Relaxed structures from a DFT study of these cases:
- C on O's site with added H near the interface of amorphous SiO2 on amorphous InGaZnO4 (model 2)
- C on O's site near the interface of amorphous SiO2 on amorphous InGaZnO4 (model 2)

They can include metastable forms and reference structures, such as a clean host or a free molecule. Learned potentials proposed many of the starting structures, and made any amorphous part.

A periodic cell (CGa20HIn20O149Si35Zn20, net moment 1 μB), relaxed in r2SCAN:
246
Lattice="11 0 0 0 11 0 0 0 26.7144" pbc="T T T"
O 6.979 1.448 0.144
In 8.399 5.788 0.093
In 10.989 9.028 0.062
Zn 9.017 1.149 0.225
O 3.52 9.049 0.15
O 7.241 3.952 0.529
Zn 10.715 3.507 0.617
O 6.706 6.912 0.739
O 6.791 9.488 0.899
Zn 5.893 0.18 0.992
O 9.738 10.536 0.985
Ga 2.537 10.518 1.103
Zn 2.656 7.56 1.237
O 9.722 7.795 1.282
Zn 2.343 2.546 1.722
O 3.947 6.235 1.681
O 4.219 0.05 1.79
O 9.521 2.398 1.778
O 1.433 9.171 1.807
O 1.004 4.069 2.02
O 9.068 5.321 2.092
O 1.612 0.845 2.151
Zn 10.696 6.546 2.348
In 8.48 9.219 2.257
Zn 10.549 0.721 2.441
In 7.878 3.428 2.574
In 5.708 6.657 2.581
O 3.53 3.327 2.948
O 1.474 6.829 2.938
In 2.826 5.239 3.183
O 6.583 1.989 3.344
O 7.456 7.635 3.449
Ga 4.545 10.26 3.458
O 8.921 10.808 3.528
O 6.733 5.061 3.63
Ga 1.616 8.587 3.632
O 3.521 8.75 3.697
O 6.344 10.177 3.746
In 0.051 3.605 3.805
Ga 8.472 5.976 3.828
Zn 4.8 2.39 4.012
O 0.139 1.63 4.24
Zn 1.897 0.827 4.256
Ga 7.338 0.653 4.413
O 9.125 4.061 4.389
O 4.42 6.258 4.406
O 10.049 6.728 4.418
O 3.836 0.624 4.479
O 0.895 10.011 4.606
Zn 10.064 0.086 5.144
O 1.533 4.638 5.075
Zn 6.86 8.674 5.107
Ga 5.708 5.142 5.316
Ga 3.706 7.716 5.45
O 1.781 7.783 5.532
O 8.6 1.322 5.635
O 4.548 3.641 5.588
O 5.01 9.015 5.965
Ga 2.752 3.617 6.146
In 0.242 6.342 6.093
O 6.629 6.729 6.111
O 8.281 9.567 6.089
O 6.143 0.965 6.213
O 2.352 1.796 6.277
In 8.984 3.223 6.379
O 7.018 4.222 6.389
In 4.266 0.088 6.506
Ga 1.065 9.48 6.452
O 10.965 10.968 6.922
O 3.962 6.667 7.021
O 9.52 5.292 7.111
Zn 6.103 2.69 7.236
Zn 7.816 0.379 7.279
O 10.854 2.994 7.345
Ga 7.7 5.786 7.317
O 2.664 9.884 7.253
Ga 0.881 1.473 7.41
O 10.838 8.318 7.418
Zn 5.552 7.744 7.486
Ga 9.018 8.833 7.566
O 2.796 4.12 7.905
O 8.004 2.268 8.113
O 1.033 6.09 8.133
O 8.178 7.392 8.341
Ga 2.95 5.967 8.362
Zn 10.857 4.511 8.534
O 4.405 0.603 8.578
O 8.332 10.114 8.776
Zn 3.304 2.527 8.926
O 5.38 3.063 8.972
O 1.637 1.437 9.094
O 7.147 5.251 9.057
O 5.39 8.704 9.068
Ga 0.631 7.81 9.197
In 3.521 9.697 9.156
O 2.541 7.723 9.518
Ga 8.542 2.678 9.802
O 4.146 5.756 9.823
Ga 8.67 6.174 9.813
Ga 5.621 4.626 9.923
O 0.47 9.56 10.013
Zn 9.806 10.564 10
O 9.905 1.486 10.136
H 1.065 4.859 10.141
O 9.402 4.373 10.194
O 10.303 7.053 10.208
In 7.015 8.946 10.301
In 5.273 1.325 10.4
Ga 0.603 2.093 10.475
C 1.09 3.967 10.774
O 3.779 2.687 10.887
O 3.483 10.605 11.03
O 7.315 2.131 11.099
Ga 3.725 7.088 11.14
O 7.881 7.134 11.185
O 6.078 10.614 11.314
O 8.72 9.738 11.519
Ga 2.792 3.942 11.733
O 5.949 4.754 11.745
In 1.547 10.165 11.69
O 5.319 7.882 11.88
O 0.899 1.154 12.043
Zn 10.399 4.637 12.002
In 9.683 7.955 12.224
O 2.7 8.29 12.236
O 3.115 5.723 12.338
In 7.614 0.383 12.452
Zn 6.929 3.386 12.666
In 4.39 9.67 12.733
O 10.811 6.296 12.821
In 6.703 6.427 12.775
Zn 1.524 6.999 13.135
O 0.31 9.08 13.26
O 6.207 1.849 13.518
O 2.72 3.396 13.493
O 8.183 4.707 13.477
O 10.394 3.422 13.655
O 8.199 7.575 13.837
O 2.435 10.54 13.753
O 8.976 0.72 13.854
In 1.055 2.077 13.868
O 5.622 10.477 14.174
In 3.543 5.084 14.323
Si 1.149 9.863 14.442
O 5.37 6.208 14.454
Si 9.21 4.065 14.597
Si 5.638 0.983 14.773
O 0.187 0.074 14.978
O 2.203 6.503 15.085
Si 9.548 10.992 15.142
O 4.186 1.509 15.274
O 8.283 3.037 15.442
Si 8.209 8.108 15.365
O 9.01 9.496 15.351
O 4.071 8.231 15.609
O 1.668 2.45 15.743
Si 5.352 7.244 15.735
O 1.482 8.928 15.709
O 9.881 4.991 15.769
O 6.649 8.162 15.833
Si 2.556 7.777 16.038
O 6.628 1.12 16.067
Si 3.192 2.406 16.157
O 3.917 3.977 16.184
O 9.228 0.806 16.494
Si 8.003 1.853 16.506
O 8.91 7.224 16.503
O 5.117 6.23 16.983
Si 9.427 5.823 17.089
Si 4.676 4.75 17.455
O 2.567 7.547 17.624
O 3.192 1.965 17.698
O 5.938 3.894 17.894
O 8.259 5.065 17.916
O 7.993 2.42 18.018
O 10.583 6.158 18.171
O 0.764 0.798 18.415
Si 7.425 3.832 18.536
O 3.64 4.842 18.662
Si 2.032 1.787 18.802
Si 2.59 7.935 19.195
O 1.409 3.203 19.271
O 9.875 9.788 19.255
O 3.004 9.472 19.461
Si 10.865 0.063 19.564
Si 10.871 6.556 19.723
O 1.142 7.546 19.774
O 2.895 1.097 19.992
O 3.658 7.056 20.013
O 7.393 3.871 20.146
Si 3.808 5.465 20.158
O 9.935 1.147 20.353
O 9.698 7.437 20.434
O 0.143 5.164 20.528
Si 2.565 10.614 20.536
Si 9.298 9 20.602
O 0.967 10.511 20.631
Si 1.274 4.004 20.673
O 5.275 5.25 20.72
O 2.671 4.75 21.047
O 7.705 9.06 20.961
Si 6.5 4.451 21.374
Si 9.399 0.601 21.793
O 0.998 2.874 21.796
O 9.827 9.989 21.835
O 7.776 0.55 21.89
O 3.196 10.481 21.987
O 5.861 3.25 22.243
Si 7.246 10.023 22.218
O 7.342 5.475 22.263
O 5.655 9.885 22.315
O 10.041 1.528 22.945
Si 4.406 10.614 23.025
Si 0.466 2.271 23.189
O 4.879 1.11 23.39
O 9.617 4.988 23.41
O 8.812 7.409 23.366
Si 8.26 5.884 23.526
Si 5.305 2.641 23.613
O 7.848 9.742 23.706
O 1.386 1.218 24.03
O 3.949 3.372 24.181
O 0.477 3.485 24.239
O 0.935 6.013 24.282
Si 8.87 8.672 24.381
O 3.893 9.922 24.381
Si 10.776 4.898 24.507
O 6.462 2.836 24.745
O 3.209 7.357 24.803
O 10.311 9.172 24.835
O 7.555 5.644 24.93
Si 2.051 6.381 25.394
O 5.578 8.32 25.448
Si 3.997 8.663 25.377
Si 1.207 1.268 25.657
Si 3.46 3.529 25.715
O 8.157 8.194 25.787
O 2.75 4.965 25.914
O 10.232 4.912 26.056
O 10.785 1.829 26.195
O 2.379 2.367 26.253
O 1.535 10.807 26.259
Si 6.368 2.912 26.367
Si 6.734 8.257 26.544
O 1.295 7.152 26.597
O 4.761 3.182 26.663

A periodic cell (CGa20HIn20O149Si35Zn20, net moment 1 μB), relaxed in r2SCAN:
246
Lattice="11 0 0 0 11 0 0 0 26.7144" pbc="T T T"
In 8.402 5.791 0.094
O 3.532 9.046 0.145
In 10.993 9.037 0.061
Zn 9.022 1.165 0.233
O 6.984 1.458 0.153
O 7.244 3.959 0.539
Zn 10.727 3.52 0.624
O 6.705 6.914 0.73
O 6.802 9.492 0.895
Zn 5.899 0.178 0.977
O 9.743 10.55 0.987
Ga 2.551 10.513 1.091
Zn 2.667 7.556 1.231
O 9.73 7.816 1.288
Zn 2.355 2.548 1.731
O 3.958 6.231 1.679
O 4.23 0.048 1.782
O 9.537 2.408 1.786
O 1.446 9.172 1.8
O 1.018 4.065 2.029
O 1.623 0.842 2.137
O 9.078 5.334 2.087
Zn 10.703 6.563 2.348
In 8.489 9.243 2.264
Zn 10.56 0.732 2.443
In 7.9 3.446 2.588
In 5.72 6.663 2.577
O 1.489 6.829 2.93
O 3.532 3.322 2.974
In 2.837 5.241 3.183
O 6.605 2.016 3.368
O 7.467 7.653 3.434
Ga 4.573 10.262 3.452
O 8.937 10.841 3.535
O 6.753 5.079 3.633
Ga 1.636 8.582 3.621
O 3.544 8.752 3.683
O 6.374 10.207 3.744
In 0.069 3.6 3.82
Ga 8.489 5.995 3.828
Zn 4.824 2.404 4.023
Zn 1.927 0.797 4.208
O 0.185 1.623 4.25
Ga 7.361 0.687 4.442
O 9.15 4.08 4.394
O 4.441 6.265 4.401
O 10.064 6.765 4.399
O 3.86 0.629 4.465
O 0.923 10.004 4.594
Zn 10.071 0.1 5.148
O 1.559 4.637 5.072
Zn 6.89 8.7 5.091
Ga 5.734 5.17 5.324
Ga 3.73 7.727 5.435
O 1.805 7.776 5.533
O 4.569 3.663 5.609
O 8.633 1.374 5.662
O 5.021 9.041 5.947
Ga 2.776 3.612 6.119
In 0.208 6.356 6.108
O 6.674 6.772 6.09
O 8.309 9.594 6.073
O 6.168 0.99 6.223
O 2.443 1.784 6.308
In 9.033 3.29 6.429
O 7.033 4.259 6.392
Ga 1.09 9.456 6.435
In 4.281 0.115 6.499
O 10.979 10.938 6.905
O 4.034 6.665 7.001
O 9.539 5.329 7.076
Zn 6.146 2.725 7.246
O 10.961 2.986 7.243
Zn 7.852 0.44 7.297
Ga 7.749 5.836 7.304
O 2.675 9.901 7.253
Ga 0.925 1.418 7.36
O 10.844 8.314 7.413
Zn 5.607 7.786 7.456
Ga 9.03 8.857 7.556
O 2.718 4.133 7.912
O 8.034 2.333 8.146
O 1.118 6.153 8.1
Ga 3.014 6.051 8.358
O 8.195 7.432 8.37
Zn 0.657 4.265 8.467
O 4.424 0.623 8.583
O 8.344 10.153 8.756
Zn 3.339 2.485 8.886
O 5.372 3.093 8.967
O 7.179 5.265 9.029
O 5.402 8.726 9.042
O 1.636 1.438 9.063
Ga 0.625 7.804 9.194
In 3.541 9.718 9.15
O 2.562 7.749 9.538
O 4.172 5.773 9.816
Ga 8.709 6.115 9.84
Ga 8.52 2.717 9.867
Ga 5.656 4.655 9.909
O 0.445 9.553 10.003
Zn 9.8 10.596 10.003
O 9.896 1.516 10.113
O 10.332 7.01 10.223
In 7.047 8.948 10.248
In 5.266 1.34 10.426
Ga 0.591 2.123 10.42
O 9.164 4.358 10.547
C 1.045 4.052 10.575
H 0.625 5.065 10.562
O 3.726 2.673 10.86
O 3.454 10.611 11.025
O 7.275 2.079 11.122
Ga 3.685 7.102 11.139
O 7.877 7.142 11.166
O 6.046 10.58 11.299
O 8.707 9.75 11.501
Ga 2.708 3.95 11.642
O 5.968 4.747 11.742
In 1.517 10.187 11.673
O 5.276 7.875 11.867
O 0.887 1.199 11.99
Zn 10.057 4.669 12.248
In 9.665 7.968 12.215
O 3.051 5.72 12.289
O 2.665 8.305 12.27
In 7.553 0.337 12.481
Zn 6.947 3.379 12.671
In 6.663 6.454 12.74
In 4.367 9.666 12.711
O 10.76 6.318 12.878
Zn 1.49 6.98 13.131
O 0.257 9.137 13.221
O 2.648 3.408 13.409
O 6.195 1.866 13.552
O 8.219 4.641 13.567
O 2.356 10.618 13.744
O 10.372 3.324 13.751
O 8.16 7.561 13.817
O 8.874 0.628 13.929
In 1.074 2.024 13.861
O 5.594 10.482 14.145
In 3.513 5.052 14.274
O 5.335 6.194 14.422
Si 1.095 9.879 14.425
Si 9.207 3.959 14.712
Si 5.606 0.977 14.778
O 0.131 0.062 15.018
O 2.192 6.469 15.072
Si 9.499 10.918 15.199
O 4.147 1.502 15.257
Si 8.177 8.043 15.362
O 9.051 9.388 15.405
O 8.249 2.965 15.547
O 4.041 8.224 15.573
O 1.453 8.899 15.648
O 1.665 2.471 15.729
Si 5.321 7.235 15.701
O 6.611 8.165 15.795
O 9.911 4.89 15.854
Si 2.53 7.761 16.005
O 6.559 1.063 16.102
Si 3.181 2.41 16.158
O 3.921 3.971 16.162
O 8.792 7.084 16.486
O 9.149 0.698 16.565
Si 7.939 1.761 16.579
O 5.104 6.231 16.957
Si 9.418 5.758 17.133
Si 4.679 4.748 17.433
O 2.537 7.563 17.596
O 3.184 1.972 17.698
O 5.949 3.903 17.872
O 8.318 4.96 18.006
O 7.911 2.318 18.092
O 10.569 6.205 18.177
O 0.757 0.81 18.415
Si 7.405 3.766 18.577
O 3.652 4.833 18.648
Si 2.026 1.797 18.805
Si 2.587 7.946 19.169
O 1.405 3.213 19.273
O 9.87 9.799 19.262
O 3.001 9.482 19.44
Si 10.862 0.073 19.566
Si 10.872 6.575 19.733
O 1.151 7.553 19.777
O 2.891 1.105 19.992
O 3.671 7.066 19.964
Si 3.812 5.477 20.137
O 7.345 3.814 20.182
O 9.939 1.16 20.359
O 0.137 5.175 20.525
O 9.708 7.455 20.457
Si 2.565 10.617 20.525
Si 9.3 9.016 20.614
O 0.968 10.514 20.625
Si 1.274 4.02 20.672
O 5.272 5.269 20.722
O 2.668 4.777 21.029
O 7.708 9.076 20.971
Si 6.475 4.448 21.393
Si 9.404 0.618 21.801
O 1.009 2.894 21.802
O 9.833 10.007 21.843
O 7.781 0.566 21.903
O 3.202 10.478 21.974
Si 7.251 10.038 22.229
O 5.814 3.265 22.265
O 7.34 5.465 22.267
O 5.66 9.9 22.323
O 10.05 1.546 22.948
Si 4.4 10.615 23.025
Si 0.477 2.285 23.193
O 4.858 1.111 23.407
O 9.624 4.995 23.411
O 8.805 7.412 23.363
Si 8.261 5.883 23.526
Si 5.282 2.642 23.635
O 7.854 9.751 23.715
O 1.394 1.23 24.034
O 3.929 3.375 24.203
O 0.485 3.496 24.247
O 0.941 6.021 24.281
Si 8.876 8.673 24.381
O 3.881 9.91 24.37
Si 10.781 4.908 24.51
O 6.446 2.838 24.758
O 3.226 7.343 24.808
O 10.319 9.168 24.831
O 7.558 5.641 24.93
Si 2.054 6.384 25.398
O 5.591 8.334 25.439
Si 4.006 8.658 25.371
Si 1.208 1.272 25.662
Si 3.454 3.534 25.738
O 8.167 8.191 25.788
O 2.739 4.968 25.935
O 10.239 4.921 26.059
O 10.788 1.837 26.198
O 2.379 2.366 26.27
O 1.538 10.808 26.255
Si 6.366 2.921 26.381
Si 6.743 8.261 26.54
O 1.3 7.163 26.594
O 4.759 3.192 26.683

A periodic cell (CGa20HIn20O149Si35Zn20, net moment 1 μB), relaxed in r2SCAN:
246
Lattice="11 0 0 0 11 0 0 0 26.7144" pbc="T T T"
O 6.986 1.457 0.147
In 8.403 5.796 0.098
O 3.519 9.036 0.144
In 10.985 9.033 0.056
Zn 9.02 1.16 0.23
O 7.243 3.961 0.544
Zn 10.722 3.514 0.623
O 6.701 6.915 0.731
O 6.795 9.492 0.895
Zn 5.899 0.184 0.981
O 9.737 10.544 0.99
Ga 2.544 10.504 1.087
Zn 2.654 7.547 1.232
O 9.719 7.805 1.276
Zn 2.354 2.542 1.719
O 3.953 6.228 1.675
O 4.226 0.041 1.776
O 9.532 2.401 1.785
O 1.433 9.168 1.8
O 1.015 4.055 2.023
O 1.62 0.837 2.127
O 9.079 5.328 2.089
Zn 10.7 6.56 2.342
In 8.484 9.237 2.263
Zn 10.557 0.725 2.439
In 7.898 3.44 2.591
In 5.713 6.66 2.577
O 3.548 3.321 2.939
O 1.484 6.823 2.921
In 2.834 5.231 3.178
O 6.602 2.002 3.357
O 7.463 7.649 3.433
Ga 4.565 10.254 3.445
O 8.934 10.826 3.547
O 6.749 5.073 3.63
Ga 1.626 8.576 3.625
O 3.536 8.747 3.679
O 6.366 10.199 3.739
In 0.065 3.6 3.818
Ga 8.485 5.99 3.827
Zn 4.816 2.394 4.005
Zn 1.919 0.784 4.199
O 0.186 1.622 4.237
Ga 7.355 0.679 4.441
O 9.148 4.08 4.399
O 4.436 6.259 4.4
O 10.059 6.764 4.395
O 3.847 0.623 4.456
O 0.911 10.003 4.598
O 1.573 4.625 5.047
Zn 10.078 0.126 5.149
Zn 6.88 8.7 5.087
Ga 5.726 5.156 5.317
Ga 3.715 7.718 5.437
O 1.792 7.774 5.518
O 4.567 3.645 5.592
O 8.624 1.381 5.656
O 5.01 9.032 5.946
Ga 2.769 3.599 6.119
In 0.207 6.345 6.094
O 6.671 6.769 6.075
O 8.269 9.596 6.111
O 6.157 0.966 6.212
O 2.45 1.767 6.339
In 9.043 3.29 6.442
O 7.025 4.254 6.398
Ga 1.066 9.458 6.442
In 4.255 0.1 6.491
O 10.977 10.96 6.911
O 4.03 6.658 7.004
O 9.523 5.343 7.084
Zn 6.139 2.697 7.203
O 10.993 3.039 7.208
Zn 7.853 0.415 7.289
Ga 7.745 5.848 7.285
O 2.665 9.856 7.252
Ga 0.906 1.449 7.39
Zn 5.603 7.78 7.443
O 10.819 8.325 7.421
Ga 9.013 8.852 7.582
O 2.739 4.131 7.895
O 1.119 6.18 8.039
O 8.042 2.301 8.147
Ga 2.998 6.018 8.345
O 8.158 7.432 8.402
O 4.422 0.544 8.571
Zn 0.616 4.298 8.557
O 8.343 10.142 8.793
Zn 3.302 2.476 8.877
O 5.337 3.032 8.934
O 7.164 5.256 9.005
O 1.633 1.424 9.09
O 5.388 8.642 9.072
In 3.53 9.644 9.141
Ga 0.61 7.747 9.19
O 2.558 7.679 9.564
Ga 5.662 4.622 9.787
O 4.16 5.699 9.817
Ga 8.702 6.052 9.848
Ga 8.573 2.627 9.866
O 0.449 9.487 10.042
Zn 9.812 10.552 10.04
O 9.962 1.466 10.148
O 10.288 6.982 10.215
In 7.061 8.852 10.241
In 5.303 1.229 10.356
Ga 0.665 2.091 10.532
C 0.845 4.024 10.502
O 9.061 4.305 10.572
O 3.68 2.473 10.866
H 1.536 4.749 10.941
O 3.464 10.509 11.026
O 7.281 1.989 11.091
Ga 3.676 7.045 11.153
O 7.826 7.013 11.201
O 6.052 10.486 11.289
O 8.705 9.655 11.526
O 5.7 4.526 11.735
In 1.54 10.099 11.704
Ga 3.781 3.911 11.903
O 5.281 7.78 11.908
Zn 10.436 4.587 11.972
O 0.916 1.098 12.067
In 9.628 7.877 12.232
O 3.129 5.63 12.305
O 2.675 8.222 12.286
In 7.517 0.24 12.507
Zn 7.043 3.29 12.605
In 4.389 9.604 12.728
In 6.65 6.341 12.802
O 10.765 6.258 12.861
Zn 1.393 7.101 13.206
O 0.315 9.034 13.32
O 6.134 1.869 13.505
O 3.016 3.347 13.496
O 8.074 4.672 13.521
O 10.382 3.438 13.677
O 8.906 0.71 13.842
In 1.137 2.172 13.767
O 2.451 10.502 13.757
O 8.149 7.524 13.852
O 5.654 10.481 14.128
In 3.382 5.154 14.405
O 5.291 6.197 14.464
Si 1.144 9.89 14.467
Si 9.185 4.07 14.603
Si 5.618 0.987 14.764
O 0.162 0.105 14.938
O 2.087 6.57 15.142
Si 9.528 10.989 15.114
O 4.162 1.452 15.309
O 8.995 9.48 15.302
Si 8.175 8.102 15.363
O 8.3 3.025 15.468
O 1.685 2.581 15.643
O 4.035 8.228 15.62
Si 5.32 7.241 15.739
O 9.836 5.036 15.754
O 6.608 8.174 15.815
O 1.473 9.013 15.782
O 6.614 1.122 16.052
Si 3.188 2.43 16.126
Si 2.518 7.835 16.091
O 3.926 3.987 16.197
O 9.201 0.768 16.487
Si 7.995 1.835 16.51
O 8.852 7.243 16.538
O 5.112 6.239 17.001
Si 9.4 5.841 17.097
Si 4.678 4.755 17.471
O 3.107 1.971 17.656
O 2.562 7.57 17.666
O 5.935 3.893 17.909
O 8.263 5.046 17.932
O 7.976 2.397 18.025
O 10.568 6.18 18.167
O 0.716 0.807 18.41
Si 7.424 3.815 18.547
O 3.634 4.846 18.672
Si 1.983 1.797 18.789
Si 2.577 7.941 19.242
O 1.369 3.214 19.264
O 9.853 9.787 19.26
O 2.999 9.474 19.511
Si 10.833 0.069 19.569
Si 10.85 6.563 19.727
O 1.122 7.552 19.8
O 2.869 1.113 19.963
O 3.64 7.048 20.049
O 7.389 3.858 20.156
Si 3.793 5.454 20.175
O 9.9 1.149 20.359
O 9.672 7.438 20.434
O 0.119 5.169 20.527
Si 2.545 10.644 20.547
Si 9.273 9.001 20.606
O 0.947 10.534 20.633
Si 1.244 4.003 20.674
O 5.261 5.229 20.732
O 2.648 4.737 21.05
O 7.68 9.062 20.961
Si 6.495 4.438 21.383
Si 9.374 0.601 21.802
O 0.967 2.867 21.789
O 9.806 9.989 21.837
O 7.751 0.549 21.898
O 3.177 10.557 22
O 5.864 3.231 22.249
Si 7.219 10.022 22.221
O 7.332 5.468 22.269
O 5.627 9.888 22.308
O 10.021 1.524 22.953
Si 4.393 10.626 23.037
Si 0.449 2.266 23.19
O 4.899 1.101 23.44
O 9.614 4.99 23.408
O 8.805 7.41 23.361
Si 8.256 5.883 23.528
Si 5.316 2.64 23.631
O 7.825 9.735 23.705
O 1.374 1.216 24.026
O 3.955 3.375 24.183
O 0.468 3.483 24.236
O 0.935 6.008 24.276
Si 8.861 8.674 24.376
O 3.868 9.905 24.371
Si 10.773 4.898 24.506
O 6.473 2.856 24.756
O 3.218 7.339 24.801
O 10.3 9.182 24.828
O 7.556 5.646 24.934
Si 2.05 6.374 25.391
O 5.581 8.332 25.441
Si 3.996 8.652 25.37
Si 1.205 1.264 25.655
Si 3.462 3.525 25.717
O 8.156 8.193 25.784
O 2.742 4.957 25.916
O 10.232 4.912 26.055
O 10.789 1.832 26.199
O 2.386 2.356 26.245
O 1.533 10.799 26.249
Si 6.374 2.923 26.379
Si 6.734 8.261 26.541
O 1.294 7.152 26.587
O 4.763 3.184 26.667

A periodic cell (CGa20HIn20O149Si35Zn20, charge +1), relaxed in r2SCAN:
246
Lattice="11 0 0 0 11 0 0 0 26.7144" pbc="T T T"
In 10.995 9.045 0.043
In 8.408 5.798 0.078
O 3.54 9.048 0.14
Zn 9.024 1.178 0.23
O 6.994 1.468 0.16
O 7.249 3.966 0.535
Zn 10.743 3.525 0.596
O 6.713 6.917 0.726
Zn 5.893 0.172 0.934
O 6.8 9.491 0.892
O 9.741 10.559 0.984
Ga 2.558 10.509 1.075
Zn 2.672 7.558 1.216
O 9.737 7.826 1.275
Zn 2.374 2.549 1.698
O 3.967 6.237 1.667
O 4.234 0.064 1.767
O 9.566 2.427 1.804
O 1.451 9.175 1.793
O 1.04 4.076 1.994
O 1.623 0.846 2.115
O 9.09 5.347 2.08
In 8.498 9.251 2.249
Zn 10.722 6.572 2.314
Zn 10.57 0.727 2.426
In 7.911 3.466 2.577
In 5.729 6.674 2.567
O 1.496 6.83 2.932
O 3.526 3.312 2.974
In 2.848 5.239 3.155
O 6.626 2.037 3.37
O 7.474 7.673 3.432
Ga 4.584 10.284 3.435
O 8.952 10.835 3.546
O 6.771 5.097 3.635
Ga 1.647 8.591 3.607
O 3.559 8.77 3.669
O 6.38 10.227 3.749
In 0.062 3.591 3.755
Ga 8.502 6.018 3.813
Zn 4.843 2.42 4.003
Zn 1.938 0.79 4.149
O 0.214 1.635 4.256
Ga 7.381 0.701 4.423
O 9.173 4.099 4.395
O 4.463 6.277 4.387
O 10.069 6.799 4.386
O 3.855 0.648 4.45
O 0.929 10.017 4.581
O 1.572 4.627 5.036
Zn 10.098 0.139 5.138
Zn 6.902 8.724 5.08
Ga 5.753 5.188 5.323
Ga 3.748 7.743 5.408
O 1.822 7.803 5.515
O 4.593 3.671 5.594
O 8.635 1.379 5.662
O 5.023 9.063 5.945
In 0.264 6.315 6.016
Ga 2.791 3.609 6.088
O 6.723 6.795 6.1
O 8.277 9.604 6.144
O 6.161 0.996 6.237
O 2.487 1.787 6.385
In 9.065 3.291 6.419
O 7.056 4.273 6.401
Ga 1.098 9.479 6.414
In 4.262 0.141 6.482
O 10.99 10.964 6.902
O 4.094 6.669 6.967
O 9.585 5.333 7.085
Zn 6.159 2.731 7.227
O 10.995 3.041 7.241
Zn 7.842 0.412 7.288
Ga 7.791 5.838 7.294
O 2.671 9.909 7.265
Ga 0.91 1.46 7.368
Zn 5.632 7.816 7.43
O 10.857 8.367 7.45
Ga 9.028 8.85 7.599
O 2.777 4.127 7.874
O 1.226 6.207 7.946
O 8.053 2.308 8.142
Ga 3.072 5.989 8.281
O 8.265 7.392 8.431
Zn 0.582 4.394 8.513
O 4.399 0.645 8.585
Zn 3.289 2.463 8.824
O 8.303 10.109 8.822
O 5.394 3.082 8.968
O 7.185 5.239 9.032
O 5.412 8.715 9.041
O 1.58 1.384 9.109
Ga 0.7 7.775 9.087
In 3.576 9.735 9.138
O 2.57 7.8 9.549
O 4.184 5.799 9.787
Ga 8.685 6.041 9.84
Ga 8.5 2.652 9.871
Ga 5.639 4.649 9.892
O 10.522 6.582 9.949
Zn 9.72 10.507 10.099
O 9.814 1.403 10.186
In 7.004 8.934 10.3
O 0.206 9.255 10.279
In 5.226 1.39 10.403
C 1.041 3.838 10.363
Ga 0.51 1.97 10.515
O 9.201 4.284 10.56
O 3.66 2.76 10.8
H 10.807 6.448 10.91
O 3.39 10.623 11.019
O 7.227 2.099 11.142
Ga 3.7 7.117 11.102
O 8.034 7.127 11.217
O 5.98 10.625 11.295
Ga 2.598 4.018 11.578
O 8.581 9.76 11.635
O 5.975 4.777 11.722
In 1.509 10.071 11.709
O 5.34 7.894 11.816
O 0.769 1.018 12.074
Zn 9.965 4.624 12.301
O 3.004 5.748 12.251
O 2.736 8.311 12.285
In 7.451 0.383 12.543
O 10.807 6.38 12.45
In 9.578 8.112 12.451
Zn 6.919 3.402 12.665
In 6.667 6.455 12.734
In 4.378 9.706 12.69
Zn 1.485 7.039 13.145
O 2.537 3.45 13.345
O 0.319 8.985 13.37
O 6.152 1.936 13.595
O 8.221 4.631 13.568
O 10.383 3.369 13.794
O 2.363 10.57 13.787
O 8.859 0.672 13.927
In 1.052 1.997 13.853
O 8.174 7.45 13.919
O 5.623 10.531 14.121
In 3.456 5.053 14.25
O 5.289 6.207 14.386
Si 1.118 9.869 14.52
Si 5.579 1.014 14.803
Si 9.191 3.971 14.751
O 0.103 0.051 15.013
O 2.132 6.509 15.042
Si 9.468 10.935 15.189
O 4.102 1.497 15.255
O 9.004 9.397 15.326
Si 8.144 8.046 15.435
O 8.261 2.965 15.583
O 4.012 8.207 15.591
O 1.639 2.488 15.705
Si 5.289 7.219 15.693
O 9.851 4.984 15.842
O 6.569 8.171 15.789
O 1.461 8.943 15.785
Si 2.509 7.753 16.049
O 6.528 1.091 16.123
O 3.891 3.976 16.143
Si 3.146 2.417 16.162
O 9.11 0.67 16.573
Si 7.922 1.758 16.609
O 8.773 7.164 16.605
O 5.116 6.199 16.936
Si 9.383 5.789 17.18
Si 4.666 4.729 17.431
O 2.545 7.483 17.623
O 3.149 1.979 17.694
O 5.927 3.866 17.866
O 8.272 4.96 17.995
O 7.909 2.312 18.116
O 10.555 6.175 18.211
O 0.734 0.801 18.411
Si 7.38 3.758 18.59
O 3.641 4.832 18.643
Si 1.999 1.787 18.812
Si 2.58 7.92 19.19
O 1.384 3.206 19.275
O 9.853 9.784 19.263
O 2.993 9.461 19.429
Si 10.847 0.057 19.569
Si 10.864 6.563 19.767
O 1.138 7.546 19.788
O 2.879 1.086 19.978
O 3.658 7.048 19.995
Si 3.806 5.457 20.144
O 7.343 3.811 20.189
O 9.931 1.149 20.361
O 9.695 7.444 20.473
Si 2.557 10.599 20.517
O 0.136 5.165 20.555
Si 9.287 9.007 20.622
O 0.96 10.493 20.614
Si 1.266 4.003 20.683
O 5.272 5.251 20.708
O 2.67 4.745 21.033
O 7.695 9.069 20.972
Si 6.472 4.446 21.401
Si 9.391 0.611 21.804
O 1.003 2.868 21.8
O 9.823 10 21.845
O 7.769 0.56 21.898
O 3.192 10.47 21.966
Si 7.237 10.035 22.228
O 5.815 3.26 22.268
O 7.334 5.473 22.262
O 5.647 9.895 22.318
O 10.037 1.537 22.953
Si 4.389 10.612 23.019
Si 0.465 2.274 23.194
O 4.848 1.108 23.403
O 9.621 5.001 23.4
O 8.804 7.417 23.358
Si 8.259 5.89 23.52
Si 5.279 2.636 23.634
O 7.841 9.751 23.714
O 1.387 1.222 24.032
O 3.929 3.375 24.2
O 0.476 3.491 24.24
O 0.944 6.018 24.272
Si 8.872 8.68 24.373
O 3.871 9.907 24.366
Si 10.78 4.909 24.496
O 6.443 2.831 24.759
O 3.228 7.338 24.809
O 10.313 9.183 24.821
O 7.555 5.643 24.922
Si 2.053 6.38 25.393
O 5.594 8.336 25.433
Si 4.008 8.655 25.363
Si 1.208 1.266 25.657
Si 3.455 3.535 25.733
O 8.171 8.192 25.784
O 2.733 4.963 25.935
O 10.239 4.926 26.047
O 10.79 1.835 26.199
O 1.534 10.8 26.248
O 2.384 2.358 26.264
Si 6.368 2.927 26.38
Si 6.745 8.262 26.532
O 1.298 7.162 26.59
O 4.76 3.195 26.683
